{"formula": "fluorite CaF₂", "case": "(111) facet, 15.7 Å film", "xc": "PBEsol", "remark": "doubtful: it includes the strain energy of another functional's geometry", "surface energy [J/m²]": 0.43, "measured": "surface energy 0.45 J/m² ((111) face, 298 K)"}